Simulation summary

crystal	space group	method	result
SrZn3Al	#107	r²SCAN	Zn 3d orbital occupancy per atom 10; EF-referenced center of mass of the occupied Zn 3d partial DOS -7.37 eV; Al 3p orbital occupancy per atom 3.4; EF-referenced center of mass of the occupied Al 3p partial DOS -2.18 eV
BaTeF6	#43	r²SCAN	Ba 5p orbital occupancy per atom 6.0; occupied Ba 5p band centre relative to the VBM -8.82 eV; Te 5s orbital occupancy per atom 1.6; occupied Te 5s band centre relative to the VBM -7.38 eV; Te 5p orbital occupancy per atom 1.5; occupied Te 5p band centre relative to the VBM -4.47 eV
Fe3Co3Si2	#47	r²SCAN	Fe 3d orbital occupancy per atom 6.8; EF-referenced center of mass of the occupied Fe 3d partial DOS -2.92 eV; Co 3d orbital occupancy per atom 7.9; EF-referenced center of mass of the occupied Co 3d partial DOS -2.51 eV; Si 3p orbital occupancy per atom 3.1; EF-referenced center of mass of the occupied Si 3p partial DOS -5.03 eV
CsSr2BiO5	#71	r²SCAN	Cs 5p orbital occupancy per atom 5.9; occupied Cs 5p band centre relative to the VBM -6.93 eV; Bi 6s orbital occupancy per atom 1.0; occupied Bi 6s band centre relative to the VBM -8.40 eV; Bi 6p orbital occupancy per atom 1.1; occupied Bi 6p band centre relative to the VBM -3.47 eV
FrCuCl3	#15	r2SCAN+rVV10	Cu 3d orbital occupancy per atom 9.4; occupied Cu 3d band centre relative to the VBM -2.21 eV; Cl 3p orbital occupancy per atom 5.6; occupied Cl 3p band centre relative to the VBM -2.25 eV
La2TiPt3Si4	#115	r²SCAN	La 5d orbital occupancy per atom 2.2; EF-referenced center of mass of the occupied La 5d partial DOS -2.80 eV; La 4f orbital occupancy per atom 0.2; EF-referenced center of mass of the occupied La 4f partial DOS -1.87 eV; Ti 3d orbital occupancy per atom 2.9; EF-referenced center of mass of the occupied Ti 3d partial DOS -1.56 eV
Zr2ZnGa3	#69	r²SCAN	Zr 4d orbital occupancy per atom 3.3; EF-referenced center of mass of the occupied Zr 4d partial DOS -2.35 eV; Zn 3d orbital occupancy per atom 9.9; EF-referenced center of mass of the occupied Zn 3d partial DOS -8.01 eV; Ga 4s orbital occupancy per atom 1.0; EF-referenced center of mass of the occupied Ga 4s partial DOS -7.78 eV
Ta6VW	#139	r²SCAN	Ta 5d orbital occupancy per atom 4.0; EF-referenced center of mass of the occupied Ta 5d partial DOS -1.88 eV; V 3d orbital occupancy per atom 3.8; EF-referenced center of mass of the occupied V 3d partial DOS -1.52 eV; W 5d orbital occupancy per atom 5.1; EF-referenced center of mass of the occupied W 5d partial DOS -2.01 eV
C13H12N2O4	#4	r2SCAN+rVV10	N 2p orbital occupancy per atom 3.8; occupied N 2p band centre relative to the VBM -3.86 eV
Pd2SnGe	#11	r²SCAN	Ge 4s orbital occupancy per atom 1.5; EF-referenced center of mass of the occupied Ge 4s partial DOS -8.79 eV; Ge 4p orbital occupancy per atom 2.6; EF-referenced center of mass of the occupied Ge 4p partial DOS -3.73 eV
La2FeN3	#71	r²SCAN	N 2p orbital occupancy per atom 4.0; occupied N 2p band centre relative to the VBM -2.15 eV
Cu2Zn3(AsO4)4	P1	r²SCAN	As 4p orbital occupancy per atom 1.2; occupied As 4p band centre relative to the VBM -4.82 eV; O 2p orbital occupancy per atom 5.0; occupied O 2p band centre relative to the VBM -2.76 eV
TlFe2PdBr8	Cm	r2SCAN+U+rVV10	Tl 6s orbital occupancy per atom 2.0; occupied Tl 6s band centre relative to the VBM -3.95 eV; Tl 6p orbital occupancy per atom 0.8; Fe 3d orbital occupancy per atom 6.1; occupied Fe 3d band centre relative to the VBM -4.94 eV; Pd 4d orbital occupancy per atom 8.8
K2TeSe2	#36	r2SCAN+rVV10	Se 4p orbital occupancy per atom 4.8; occupied Se 4p band centre relative to the VBM -1.96 eV
C6H4CrErNO6	#19	r2SCAN+rVV10	N 2p orbital occupancy per atom 3.6; occupied N 2p band centre relative to the VBM -3.23 eV; H 1s orbital occupancy per atom 0.7; occupied H 1s band centre relative to the VBM -4.99 eV; Er 5d orbital occupancy per atom 1.2; occupied Er 5d band centre relative to the VBM -3.19 eV
Hg4I	#12	r2SCAN+rVV10	Hg 5d orbital occupancy per atom 10; EF-referenced center of mass of the occupied Hg 5d partial DOS -6.71 eV; I 5p orbital occupancy per atom 5.6; EF-referenced center of mass of the occupied I 5p partial DOS -2.39 eV
La8Ir3Au3N	#166	r²SCAN	Au 5d orbital occupancy per atom 9.6; EF-referenced center of mass of the occupied Au 5d partial DOS -5.05 eV; N 2p orbital occupancy per atom 4.0; EF-referenced center of mass of the occupied N 2p partial DOS -3.15 eV
Cr3Ga4	C2/m	r²SCAN	Cr 3d orbital occupancy per atom 5.0; EF-referenced center of mass of the occupied Cr 3d partial DOS -2.52 eV; Ga 4s orbital occupancy per atom 1.1; EF-referenced center of mass of the occupied Ga 4s partial DOS -6.68 eV; Ga 4p orbital occupancy per atom 2.2; EF-referenced center of mass of the occupied Ga 4p partial DOS -3.80 eV
Li6Ce2UN6	#162	r²SCAN	U 5f orbital occupancy per atom 2.7; EF-referenced center of mass of the occupied U 5f partial DOS -1.86 eV; N 2p orbital occupancy per atom 4.1; EF-referenced center of mass of the occupied N 2p partial DOS -3.07 eV
rh-diindium trioxide	-	r²SCAN	In 5s orbital occupancy per atom 0.5; occupied In 5s band centre relative to the VBM -4.33 eV; In 5p orbital occupancy per atom 0.7; occupied In 5p band centre relative to the VBM -2.62 eV; O 2p orbital occupancy per atom 4.9; occupied O 2p band centre relative to the VBM -1.70 eV
Rb2PaWO6	Fm-3m	r²SCAN	W 5d orbital occupancy per atom 3.3; EF-referenced center of mass of the occupied W 5d partial DOS -5.90 eV; O 2p orbital occupancy per atom 4.8; EF-referenced center of mass of the occupied O 2p partial DOS -4.94 eV
Hf6Al7	#166	r²SCAN	Hf 5d orbital occupancy per atom 3.1; EF-referenced center of mass of the occupied Hf 5d partial DOS -1.73 eV; Al 3p orbital occupancy per atom 2.3; EF-referenced center of mass of the occupied Al 3p partial DOS -3.58 eV
BaYb(CN2)Cl2	#8	r²SCAN	C 2p orbital occupancy per atom 1.9; occupied C 2p band centre relative to the VBM -8.04 eV; N 2p orbital occupancy per atom 4.0; occupied N 2p band centre relative to the VBM -6.24 eV; Cl 3p orbital occupancy per atom 5.6; occupied Cl 3p band centre relative to the VBM -6.10 eV
Sr3Pd3Al	C2/m	r²SCAN	Pd 4d orbital occupancy per atom 9.6; EF-referenced center of mass of the occupied Pd 4d partial DOS -2.93 eV; Al 3p orbital occupancy per atom 2.3; EF-referenced center of mass of the occupied Al 3p partial DOS -2.65 eV